| Compound | Case | Theory | Remark | Result |
|---|---|---|---|---|
| dissociation of adsorbed CH3CCHC(CH2)O into CH3CCHCCH2* and O* on Si-terminated NiSi2(111) | - | r²SCAN+rVV10//rev-vdW-DF2 | the same calculation in rev-vdW-DF2 missed its lab check; the barrier may be too low, as DFT didn't follow the whole path | activation barrier from the adsorbed reactant 1.00 eV |
| formation of MoOCl4* and H* from Mo(OH)Cl4* on the Mo/N-terminated β-Mo2N(001) slab | - | RPBE//rev-vdW-DF2 | - | activation barrier from the adsorbed reactant 1.23 eV |
| CH3CH(CH3)CH3(a) → CH3C(CH3)CH3(a) + H(a) on the (110) face of CsCl-prototype RuSi terminated by both Ru and Si | - | optB88-vdW//rev-vdW-DF2 | the same calculation in rev-vdW-DF2 missed its lab check | activation barrier from the adsorbed reactant 1.39 eV; energy of the transition state relative to the gas-phase reactant 0.82 eV |
| dissociation of adsorbed CCHCHC into adsorbed CCHCC and H on Rh(211) | - | optB88-vdW//rev-vdW-DF2 | the same calculation in rev-vdW-DF2 missed its lab check | activation barrier from the adsorbed reactant 1.30 eV |
| dissociation of adsorbed SiCl3 into adsorbed SiCl2 and Cl on Co(0001) | - | optB88-vdW//rev-vdW-DF2 | the same calculation in rev-vdW-DF2 missed its lab check | activation barrier from the adsorbed reactant 0.09 eV |
| the reaction HCO* → CO* + H* on Al-terminated RuAl(100) | - | optB88-vdW//rev-vdW-DF2 | the same calculation in rev-vdW-DF2 missed its lab check | activation barrier from the adsorbed reactant 0.77 eV |
| AlClI3(ads) → AlClI2(ads) + I(ads) on Al3Sc(111) with mixed Al/Sc termination | - | r²SCAN+rVV10//rev-vdW-DF2 | the same calculation in rev-vdW-DF2 missed its lab check; further bonds break past the saddle | activation barrier from the adsorbed reactant 0.21 eV |
| the reaction Al(CH3CH(CH3)O)Cl* → AlCl* + CH3CH(CH3)O* on Al-terminated Al3Ti(110) | - | rev-vdW-DF2 | this method missed its lab check; the saddle has no imaginary mode on a rigid slab | activation barrier from the adsorbed reactant 0.72 eV |
| the reaction SiOCH(CH2N(CH3)2)(CH3)* → dmap* + Si* on Ni/Si-terminated NiSi(010) (axes b < a < c) | dmap: 1-dimethylamino-2-propoxide | optB88-vdW//rev-vdW-DF2 | the same calculation in rev-vdW-DF2 missed its lab check | activation barrier from the adsorbed reactant 0.81 eV |
| the reaction Al(CH3CH(CH2)CH3)(Cp)* → Al(Cp)* + CH3CH(CH2)CH3* on Al-terminated θ-CuAl2(001) | - | r²SCAN+rVV10//rev-vdW-DF2 | the same calculation in rev-vdW-DF2 missed its lab check; a bond is so stretched that an adsorbate may be little more than its pieces; the path may not begin at the reactant's pose | activation barrier from the adsorbed reactant 0.50 eV |
| the reaction RuO(Cp)* → RuO* + (Cp)* on Ru(0001) | - | r²SCAN+rVV10//rev-vdW-DF2 | the same calculation in rev-vdW-DF2 missed its lab check; only an estimate, as no saddle converged | activation barrier from the adsorbed reactant 0.89 eV |
| CHOH(ads) → COH(ads) + H(ads) on NiAl(110) with mixed Al/Ni termination | - | rev-vdW-DF2 | this method missed its lab check | activation barrier from the adsorbed reactant 0.75 eV |
| the reaction Rh(CH3NC(CH3)NCH2)* → Rh* + CH3NC(CH3)NCH2* on Al/Rh-terminated RhAl(110) | - | RPBE//rev-vdW-DF2 | an earlier saddle may be higher | activation barrier from the adsorbed reactant 0.36 eV |
| the reaction CH2OH* → CHOH* + H* on Al/Co-terminated CoAl(110) | - | r²SCAN+rVV10//rev-vdW-DF2 | the same calculation in rev-vdW-DF2 missed its lab check; the slab's lower magnetic state isn't used | activation barrier from the adsorbed reactant 0.20 eV |
| surface reaction SiF2(CH3)2_ads → SiF2CH3_ads + CH3_ads over W(110) | - | RPBE//rev-vdW-DF2 | the saddle is mainly another motion than the bond's breaking; the reactant is unbound in this method, so this means little | activation barrier from the adsorbed reactant 1.11 eV |
| dissociation of adsorbed CH3CH2CHC into adsorbed CH3CHCHC and H on Ir(211) | - | r²SCAN+rVV10//rev-vdW-DF2 | the same calculation in rev-vdW-DF2 missed its lab check | activation barrier from the adsorbed reactant 0.49 eV |
| Hf(NH2)I(ads) → Hf(NH)I(ads) + H(ads) on HfN(100) with mixed Hf/N termination | - | RPBE//rev-vdW-DF2 | the program warned about an electronic state; the barrier may be too low, as DFT didn't follow the whole path | activation barrier from the adsorbed reactant 0.81 eV |
| dissociation of adsorbed SiH2I2 into SiH2I* and I* on Si-terminated CoSi2(111) | - | optB88-vdW//rev-vdW-DF2 | the same calculation in rev-vdW-DF2 missed its lab check | activation barrier from the adsorbed reactant 0.46 eV; energy of the transition state relative to the gas-phase reactant -0.17 eV |
| the reaction Ti(N(CH3)2)Cl2* → TiCl2* + N(CH3)2* on Si-terminated C54-TiSi2(111) | - | rev-vdW-DF2 | this method missed its lab check | activation barrier from the adsorbed reactant 0.35 eV |
| reaction SiH3SiH2* → SiH3* + SiH2* on Mo/Si-terminated tetragonal MoSi2(110) | - | optB88-vdW//rev-vdW-DF2 | the same calculation in rev-vdW-DF2 missed its lab check; an adsorbate has partly split | activation barrier from the adsorbed reactant 0.48 eV |
| dissociation of adsorbed (CH3)3CNH2 into adsorbed CH3C(CH2)(CH3)NH2 and H on Mo(110) | - | rev-vdW-DF2 | this method missed its lab check | activation barrier from the adsorbed reactant 0.64 eV; energy of the transition state relative to the gas-phase reactant -0.70 eV |
| reaction Ti(CH3CH(CH3)O)2(NH)* → Ti(CH3CH(CH3)O)(NH)* + CH3CH(CH3)O* on N/Ti-terminated TiN(100) | - | optB88-vdW//rev-vdW-DF2 | the same calculation in rev-vdW-DF2 missed its lab check | activation barrier from the adsorbed reactant 1.67 eV |
| TiI2* ⟶ TiI* + I* at the Al-terminated (110) facet of γ-phase TiAl | - | optB88-vdW//rev-vdW-DF2 | the same calculation in rev-vdW-DF2 missed its lab check | activation barrier from the adsorbed reactant 0.74 eV |
| reaction cod* → cyclo[CH2CH2CHCHCH2CHCHCH]* + H* on Cu(111) | cod: 1,5-cyclooctadiene | optB88-vdW//rev-vdW-DF2 | the same calculation in rev-vdW-DF2 missed its lab check | activation barrier from the adsorbed reactant 1.15 eV; energy of the transition state relative to the gas-phase reactant 0.30 eV |
| splitting of surface-bound Pt(CH3) into one platinum adatom and adsorbed CH3 on the silicon-terminated (011) face of PtSi (unit-cell edges b < a < c) | - | r²SCAN+rVV10//rev-vdW-DF2 | the same calculation in rev-vdW-DF2 missed its lab check; the barrier may be too low, as DFT didn't follow the whole path; an earlier saddle may be higher | activation barrier from the adsorbed reactant 0.33 eV |
| splitting of adsorbed CH3CHCHC into adsorbed CH2CHCHC and one hydrogen adatom on the silicon-terminated (210) face of TiSi (axis lengths b < c < a) | - | rev-vdW-DF2 | this method missed its lab check | activation barrier from the adsorbed reactant 0.94 eV |
| dissociation of adsorbed CHNH into CNH* and H* on Si-terminated Mo3Si(110) | - | RPBE//rev-vdW-DF2 | - | activation barrier from the adsorbed reactant 1.10 eV |
| the reaction AlHI* → AlH* + I* on Al/Ir-terminated IrAl(110) | - | optB88-vdW//rev-vdW-DF2 | the same calculation in rev-vdW-DF2 missed its lab check; a bond is so stretched that an adsorbate may be little more than its pieces; the barrier may be far too high, as the path may not begin at the reactant's lowest pose; DFT didn't follow the whole path; the saddle is mainly another motion than the bond's breaking | activation barrier from the adsorbed reactant 0.75 eV |
| dissociation of SiI2N(C(CH3)(NCH3))(CH3)* into SiIN(C(CH3)(NCH3))(CH3)* and I* on Ni-terminated δ-Ni2Si(100) (cell axes b < a < c) | - | RPBE//rev-vdW-DF2 | - | activation barrier from the adsorbed reactant 0.11 eV |
| reaction Ta(Cp)* → Ta(cyclo[CCHCHCHCH])* + H* on Si-terminated TaSi2(10-12) | - | RPBE//rev-vdW-DF2 | - | activation barrier from the adsorbed reactant 1.92 eV |
| dissociation of adsorbed CH3 into adsorbed CH2 and H on Ni(111) | - | r²SCAN+rVV10//rev-vdW-DF2 | the same calculation in rev-vdW-DF2 missed its lab check | activation barrier from the adsorbed reactant 0.74 eV |
| reaction SiH3OC(CH3)(CHC(CH3)(O))* → acac* + SiH3* on Sc/Si-terminated ScSi(010) (axes c < a < b) | acac: acetylacetonate | RPBE//rev-vdW-DF2 | the program warned about an electronic state; a lower, chelated state may have been missed; it probably has a faster way to split | activation barrier from the adsorbed reactant 0.12 eV |